HSE predicts that the (001) surface plane of orthorhombic chromium antimony trisulfide (#62) (12.5 Å slab) has a surface energy γ of 0.1 J m-2.
r²SCAN gives indium on the bismuth site (InBi) (next to 1 Bi, 6 Ca and 1 Zn) in triclinic intermetallic Ca₂Zn₂Bi₃ (#2) (1 of 12 replaced) a length of lattice vector a of 4.527 Å, a b of 8.783 Å, a c-axis length of 10.56 Å, an average bond length at the dopant site (8 nearest neighbors) of 3.250 Å and a relative change in mean atomic volume of -0.147 %.